Compound  Case  Functional  Remark  Ta share of the CB edge [%]  Minority-spin CBM minus majority-spin CBM [eV]
α-Ga₂O₃ (R-3c) doped with Ta on 1.56% of the Ga sites (6.5×10²⁰ cm⁻³)  periodic array of neutral dopants, at the undoped r2SCAN lattice, site symmetry 1, no spin-orbit coupling  LAK on r²SCAN geometries  not checked against measurements; another form is close in energy, and other methods may prefer it  1.8  0.012